Computed values

r²SCAN gives RbEu4F10 [I4/mmm] a ħω_p of 0.26 eV, a r.m.s. Fermi speed of 0.17 ×10⁵ m/s, a resistivity–mean free path product (ρλ) of 136 ×10⁻¹⁶ Ω m², a lowest free-carrier plasma energy of 0.01 eV, a largest principal plasma frequency of 0.31 eV and a ρ$_{0λ}$ along the best axis of 90.7 ×10⁻¹⁶ Ω m².
r²SCAN gives BaNiSi [Cmce] a DOS(E$_{F}$) of 0.78 per eV per atom.
r²SCAN predicts that CaIn$_{6}$Mg$_{5}$ [Immm] has a number of electrons in occupied 5s states per In atom of 1.5, a centroid of the occupied In 5s PDOS (E$_{F}$ = 0) of -5.34 eV, a number of electrons in occupied 5p states per In atom of 2.7 and a centroid of the occupied In 5p PDOS (E$_{F}$ = 0) of -2.71 eV.
r2SCAN+rVV10 gives Ag$_{4}$Cl$_{5}$ [P$\bar{1}$] a bare conduction-electron plasma energy E$_{p}$ of 1.83 eV, a lowest principal unscreened plasma frequency of 0.79 eV, a lowest plasmon energy of 1.54 eV, a width of the transparent window on the high-energy side of the plasmon of 0.00 eV, a solar absorptance of an opaque sample of 81 % and a luminous transmittance of a 10 nm thick film of 92 %.
r²SCAN predicts that CeNiZn [P-62m] has a reflectance at 450 nm of 55 %, a reflectance at 550 nm of 54 %, a reflectance at 633 nm of 57 % and a reflectance at 650 nm of 58 %.
r²SCAN predicts that Pd2CuAu2 [C2/m] has an elastic stiffness C46 of 14.2 GPa.
r²SCAN predicts that Au$_{2}$GaPd$_{5}$ [I4/mmm] has a mean ε2 over 800–2500 nm (interband only, no Drude term) of 59.
r²SCAN predicts that Hf3RhIr2Al3 [P-62m] has a density of states at the Fermi level with spin-orbit coupling of 0.45 per eV per atom and a cohesive energy with SOC of 6.19 eV atom⁻¹.
r²SCAN gives CuS$_{2}$Se$_{2}$V$_{2}$ [F$\bar{4}$3m] an on-site magnetic moment m_V of 1.50 μ_B, an on-site magnetic moment m_Se of -0.10 μ_B and an on-site magnetic moment m_S of -0.10 μ_B.
r²SCAN predicts that HfW$_{8}$Zr$_{3}$ [R3m] has an incompressibility of 225 GPa.
r2SCAN+rVV10 gives NbTe$_{8}$Zr$_{3}$ [R$\bar{3}$m] an interband imaginary permittivity ε″ at 0.5 eV of 19, an interband imaginary permittivity ε″ at 0.75 eV of 11, an interband imaginary permittivity ε″ at 1 eV of 17, an interband imaginary permittivity ε″ at 1.25 eV of 14, an interband imaginary permittivity ε″ at 1.5 eV of 11 and an interband imaginary permittivity ε″ at 2 eV of 4.7.
r²SCAN gives boron carbide [P1] an avg. Bader vol. (B) of 6.0 Å^3 and an avg. Bader vol. (C) of 13.4 Å^3.
HSE06 predicts that C$_{10}$H$_{14}$ClN$_{5}$O$_{4}$ [P2$_{1}$/m] has a calculated minimum direct energy gap of 4.02 eV and a calculated E$_{g}$ (with SOC) of 3.93 eV.
r²SCAN gives C$_{4}$ScTa$_{3}$ [Cmmm] a CIE L* of 62, a CIELAB a* of 3, a CIE b* of -8 and a chroma C* of 8.
HSE06 gives N$_{9}$OP [P2$_{1}$/c] a calculated minimum direct energy gap of 5.43 eV and a calculated E$_{g}$ (with SOC) of 5.42 eV.
r²SCAN gives magnesium sulfide [R3m] an electron effective mass for density of states calculations of 0.28 m₀, a N$_{c}$ at 300 K of 3.7e+18 cm⁻³, an energy separation between the two lowest conduction bands of 0.84 eV, an effective hole mass of 1.5 m₀, an effective hole mass for density of states calculations of 2.1 m₀ and an effective DOS N$_{v}$ (T = 300 K) of 7.4e+19 cm⁻³.
r²SCAN predicts that GaRhTi [P6$_{3}$/mmc] has a d ln M/d ln V of 2.76 and a bulk modulus of 175 GPa.
r²SCAN predicts that Cl$_{12}$Sc$_{7}$ [R3] has a linear pressure coefficient of E$_{g}$ of 17.2 meV/GPa, a calculated band gap volume deformation potential of -0.56 eV, a calculated volume deformation potential of the minimum direct band gap of -0.66 eV, a d ln M/d ln V of 0.69 and a bulk modulus of 32.6 GPa.
r²SCAN predicts that O$_{4}$Sr$_{2}$Tc [I4/mmm] has a modulus of rigidity of 77.1 GPa, a Young's modulus E of 196 GPa, a Poisson's ratio of 0.27, a D$_{calc}$ of 5.73 g/cm^3, a bulk modulus of 142 GPa and a universal elastic anisotropy index of 0.25.
r2SCAN+U gives Cl$_{6}$InPbPu [P$\bar{3}$1c] a saturation magnetisation μ_0M_s of 0.19 T.
r²SCAN predicts that La$_{2}$O$_{5}$Se$_{2}$Ta$_{2}$ [I4/mmm] has an incompressibility of 104 GPa.
HSE06 gives BaOTeZn [P3m1] a calculated energy band gap of 2.9 eV.
r2SCAN+U gives V(PO4)F [P-1] an electron effective mass m* of 3.90 m₀.
r2SCAN+U predicts that YCr$_{4}$Cm$_{3}$O$_{12}$ [Pm] has a Cm 5f orbital occupancy per atom of 7.1, a centre of the filled Cm 5f band with respect to the valence band maximum of -1.22 eV, a number of electrons in occupied 2p states per O atom of 4.9 and a centroid of the occupied O 2p PDOS (E$_{VBM}$ = 0) of -3.38 eV.